First-principles data

Calculations on Ra2MnB6O12 (space group R-3, no. 148) with r²SCAN+U yield an EFG V_zz (B) of 2.54 ×10²¹ V/m², a (V_xx − V_yy)/V_zz at the B site of 0.67, a B quadrupolar coupling magnitude of 2.50 MHz and a highest pure quadrupole resonance frequency of boron of 1.34 MHz.
Calculations on Ba2PbSi2O6(SO4) (space group Pnma, no. 62) with DFT-r2SCAN yield an EFG V_zz (Pb) of -11.2 ×10²¹ V/m², a (V_xx − V_yy)/V_zz at the Pb site of 0.04, an EFG V_zz (S) of -0.59 ×10²¹ V/m², a (V_xx − V_yy)/V_zz at the S site of 0.64, a S quadrupolar coupling magnitude of 0.990 MHz and a highest pure quadrupole resonance frequency of sulfur of 0.527 MHz.